DFT results

formula & symmetry & method & interband ε2 (3 eV) & interband ε2 (5 eV) \\
\hline
As3 Pd6 Y2 & P-62m, #189 & DFT-r2SCAN & 10 & 5.7 \\
Ca3 Sb4 Zn2 & C2/m, #12 & r2SCAN+rVV10 & 21 & 7.3 \\